Computed values

compound; space group; system; method; result
V₂Rh₃; Immm; pressurized to 12 GPa; DFT-HSE06; electronic density of states near the Fermi level (within about 0.2 eV) 0.652 states/eV per atom
BaSrScNbO₆; Cm; biaxially strained by -0.5% in the (001) plane; DFT-PBEsol; atomic volume 13.3 Å³/atom